1. non-crystalline Ta2O5 with 4.7 surface OH groups per square nanometer, reaction C4H9S* → C4H8 + S* + H* at a full inhibitor layer of butanethiol (bound by BuSH + OH* → C4H9S* + H2O; 3.1 per nm²), 1.27 nm² cell: transition-state theory on optB88-vdW//r2SCAN+rVV10 (remark: r2SCAN+rVV10 missed its lab check on layers' densities and losses; one patch of a glass that a learned potential made; the slab has a lower form) forward activation energy from the Arrhenius equation at 250 °C 1.70 eV, log10(kf/s⁻¹) at 250 °C -3.2, common logarithm of the rate coefficient for the reverse process (per second) at 250 °C 8.3, Arrhenius activation energy for product desorption into the gas phase at 250 °C 0.54 eV, log10 of the desorption rate constant of the gaseous product in s⁻¹ at 250 °C 11.1
2. non-crystalline Al2O3 with 7.2 surface OH groups per square nanometer, reaction C3H9OSi* + H* → C3H10OSi at a full inhibitor layer of (dimethylamino)trimethylsilane (bound by SiMe3(NMe2) + H* → SiC3H9* + C2H7N; 2.7 per nm²), 1.11 nm² cell: transition-state theory on optB88-vdW//r2SCAN+rVV10 (remark: r2SCAN+rVV10 missed its lab check on layers' densities and losses; one patch of a glass that a learned potential made; the slab has a lower form) forward activation energy from the Arrhenius equation at 250 °C 0.42 eV, log10(kf/s⁻¹) at 250 °C 8.8, common logarithm of the rate coefficient for the reverse process (per second) at 250 °C 12.9, Arrhenius activation energy for product desorption into the gas phase at 250 °C 1.32 eV, log10 of the desorption rate constant of the gaseous product in s⁻¹ at 250 °C 6.4
3. bare (110) face of molybdenum, reaction CHO2* → H* + CO2 at a full inhibitor layer of HCOOH (bound by HCOOH → CHO2* + ½ H2; 7.2 per nm²), 1.54 nm² cell: transition-state theory on r2SCAN+rVV10 (remark: this method missed its lab check on layers' densities and losses; a higher saddle may lie on the way) forward activation energy from the Arrhenius equation at 250 °C 1.43 eV, decadic logarithm of the prefactor k0 (in s⁻¹) for the forward step at 250 °C 13.7, log10(kf/s⁻¹) at 250 °C 0.0, common logarithm of the rate coefficient for the reverse process (per second) at 250 °C 5.2
4. bare W(110), reaction C2H5S* → C2H5* + S* at a full inhibitor layer of diethyl sulfide (bound by Et2S → C2H5S* + C2H5*; 2.7 per nm²), 1.48 nm² cell: transition-state theory on rev-vdW-DF2//r2SCAN+rVV10 (remark: r2SCAN+rVV10 missed its lab check on layers' densities and losses) forward activation energy from the Arrhenius equation at 250 °C 0.21 eV, log10(kf/s⁻¹) at 250 °C 11.2, log10(forward TOF / s⁻¹) at 250 °C, without the back reaction 11.2
5. non-crystalline SiO2 with 4.1 surface OH groups per square nanometer, reaction C4H10O3P* + H* → BuPO3H2 at a full inhibitor layer of butylphosphonic acid (bound by BuPO3H2 + OH* → PC4H10O3* + H2O; 3.4 per nm²), 1.45 nm² cell: transition-state theory on HSE06-D3(BJ)//r2SCAN+rVV10 (remark: r2SCAN+rVV10 missed its lab check on layers' densities and losses; one patch of a glass that a learned potential made; the slab has a lower form) forward activation energy from the Arrhenius equation at 250 °C 2.27 eV, log10(kf/s⁻¹) at 250 °C -8.2
6. bare (100) face of TiN, reaction C5H13O2Si* → C3H7* + C2H6O2Si* at a full inhibitor layer of trimethoxy(propyl)silane (bound by Si(nPr)(OMe)3 → SiC5H13O2* + CH3O*; 1.7 per nm²), 1.78 nm² cell: transition-state theory on optB88-vdW//r2SCAN+rVV10 (remark: r2SCAN+rVV10 missed its lab check on layers' densities and losses; an unconfirmed saddle; the saddle may be that of another motion; with estimated vibrations) forward activation energy from the Arrhenius equation at 250 °C 1.61 eV, log10(kf/s⁻¹) at 250 °C -2.1, log10(forward TOF / s⁻¹) at 250 °C, without the back reaction -2.1
7. bare (0001) face of ruthenium, reaction CH3O3S* → CH3* + O3S* at a full inhibitor layer of methanesulfonic acid (bound by MeSO3H → CH3SO3* + ½ H2; 5.7 per nm²), 1.57 nm² cell: transition-state theory on optB88-vdW//r2SCAN+rVV10 (remark: r2SCAN+rVV10 missed its lab check on layers' densities and losses) forward activation energy from the Arrhenius equation at 250 °C 1.17 eV, log10(kf/s⁻¹) at 250 °C 3.7, log10(forward TOF / s⁻¹) at 250 °C, without the back reaction 3.7
8. amorphous TiO2 with 4.1 OH per nm², reaction C5H13O2Si* + H* → C3H8 + C2H6O2Si* at a full inhibitor layer of trimethoxy(propyl)silane (bound by Si(nPr)(OMe)3 + H* → SiC5H13O2* + CH4O; 2.0 per nm²), 1.46 nm² cell: transition-state theory on ωB97M-V//r2SCAN+rVV10 (remark: r2SCAN+rVV10 missed its lab check on layers' densities and losses; a higher saddle may lie on the way; one patch of a glass that a learned potential made; other bonds change too) forward activation energy from the Arrhenius equation at 250 °C 2.11 eV, log10(kf/s⁻¹) at 250 °C -6.9, common logarithm of the rate coefficient for the reverse process (per second) at 250 °C -7.8
9. non-crystalline HfO2 with 6.7 surface OH groups per square nanometer, reaction C3H9OSi* + H* → C3H10OSi at a full inhibitor layer of chlorotrimethylsilane (bound by SiMe3Cl + H* → SiC3H9* + HCl; 2.5 per nm²), 1.19 nm² cell: transition-state theory on ωB97M-V//r2SCAN+rVV10 (remark: r2SCAN+rVV10 missed its lab check on layers' densities and losses; one patch of a glass that a learned potential made) forward activation energy from the Arrhenius equation at 250 °C 0.78 eV, log10(kf/s⁻¹) at 250 °C 4.9, common logarithm of the rate coefficient for the reverse process (per second) at 250 °C 12.9, Arrhenius activation energy for product desorption into the gas phase at 250 °C 1.45 eV, log10 of the desorption rate constant of the gaseous product in s⁻¹ at 250 °C 4.4
10. non-crystalline InGaZnO4 with 6.9 surface OH groups per square nanometer, reaction C6H6N* + H* → aniline at a full inhibitor layer of aniline (bound by aniline + OH* → C6H6N* + H2O; 4.3 per nm²), 1.16 nm² cell: transition-state theory on r2SCAN+rVV10 (remark: this method missed its lab check on layers' densities and losses; one patch of a glass that a learned potential made; the slab has a lower form) forward activation energy from the Arrhenius equation at 250 °C 1.41 eV, decadic logarithm of the prefactor k0 (in s⁻¹) for the forward step at 250 °C 13.4, log10(kf/s⁻¹) at 250 °C -0.2, common logarithm of the rate coefficient for the reverse process (per second) at 250 °C 4.4, Arrhenius activation energy for product desorption into the gas phase at 250 °C 0.77 eV, log10 of the product desorption prefactor in s⁻¹ (250 °C) 18.1
11. amorphous Si3N4 with surface densities of 4.3 NH2 and 4.3 NH per nm², reaction C5H9O2* + H* → tBuCOOH at a full inhibitor layer of pivalic acid (bound by tBuCOOH + NH2* → C5H9O2* + NH3; 3.4 per nm²), 1.16 nm² cell: transition-state theory on optB88-vdW//r2SCAN+rVV10 (remark: r2SCAN+rVV10 missed its lab check on layers' densities and losses; a higher saddle may lie on the way; its edge-sharing tetrahedra may be unusually reactive; one patch of a glass that a learned potential made; the slab has a lower form) forward activation energy from the Arrhenius equation at 250 °C 2.93 eV, log10(kf/s⁻¹) at 250 °C -14.7, common logarithm of the rate coefficient for the reverse process (per second) at 250 °C 1.4
12. amorphous MoO3 with an OH density of 4.1 nm⁻², as a model of native Mo oxide, reaction C3H9OSi* + H* → C3H10OSi at a full inhibitor layer of (dimethylamino)trimethylsilane (bound by SiMe3(NMe2) + H* → SiC3H9* + C2H7N; 2.7 per nm²), 1.46 nm² cell: transition-state theory on r2SCAN+rVV10 (remark: this method missed its lab check on layers' densities and losses; an approximate top, which may be no true saddle; one patch of a glass that a learned potential made; with estimated vibrations) forward activation energy from the Arrhenius equation at 250 °C 1.13 eV, decadic logarithm of the prefactor k0 (in s⁻¹) for the forward step at 250 °C 13.5, log10(kf/s⁻¹) at 250 °C 2.6, common logarithm of the rate coefficient for the reverse process (per second) at 250 °C 7.4
13. clean (001) surface of C54-type TiSi2, reaction C4H10O3P* → C4H10O2P* + O* at a full inhibitor layer of butylphosphonic acid (bound by BuPO3H2 → PC4H10O3* + H*; 3.8 per nm²), 1.57 nm² cell: transition-state theory on rev-vdW-DF2//r2SCAN+rVV10 (remark: r2SCAN+rVV10 missed its lab check on layers' densities and losses; a higher saddle may lie on the way; the slab has a lower form) forward activation energy from the Arrhenius equation at 250 °C 1.46 eV, log10(kf/s⁻¹) at 250 °C -0.8, log10(forward TOF / s⁻¹) at 250 °C, without the back reaction -0.8
14. hydroxylated m-ZrO2(-111) slab carrying 4.5 bridging OH per nm², reaction C6H11O* + H* → C6H12O at a full inhibitor layer of 3-hexyne (bound by hexyne + H* → C6H11*; 3.0 per nm²), 1.33 nm² cell: transition-state theory on rev-vdW-DF2//r2SCAN+rVV10 (remark: r2SCAN+rVV10 missed its lab check on layers' densities and losses) forward activation energy from the Arrhenius equation at 250 °C 1.02 eV, log10(kf/s⁻¹) at 250 °C 3.6, common logarithm of the rate coefficient for the reverse process (per second) at 250 °C 12.5, Arrhenius activation energy for product desorption into the gas phase at 250 °C 0.92 eV, log10 of the desorption rate constant of the gaseous product in s⁻¹ at 250 °C 9.6
15. amorphous WO3 with an OH density of 4.1 nm⁻², as a model of native W oxide, reaction C2H3O2* + H* → AcOH at a full inhibitor layer of acetic acid (bound by AcOH + OH* → C2H3O2* + H2O; 3.4 per nm²), 1.46 nm² cell: transition-state theory on r2SCAN+rVV10 (remark: this method missed its lab check on layers' densities and losses; a higher saddle may lie on the way; one patch of a glass that a learned potential made) forward activation energy from the Arrhenius equation at 250 °C 0.77 eV, decadic logarithm of the prefactor k0 (in s⁻¹) for the forward step at 250 °C 12.6, log10(kf/s⁻¹) at 250 °C 5.2, common logarithm of the rate coefficient for the reverse process (per second) at 250 °C 12.3
16. bare (111) face of copper, reaction CH3S* → CH3* + S* at a full inhibitor layer of methanethiol (bound by MeSH → CH3S* + ½ H2; 6.1 per nm²), 1.48 nm² cell: transition-state theory on r2SCAN+rVV10 (remark: this method missed its lab check on layers' densities and losses) forward activation energy from the Arrhenius equation at 250 °C 1.31 eV, decadic logarithm of the prefactor k0 (in s⁻¹) for the forward step at 250 °C 12.8, log10(kf/s⁻¹) at 250 °C 0.2, log10(forward TOF / s⁻¹) at 250 °C, without the back reaction 0.2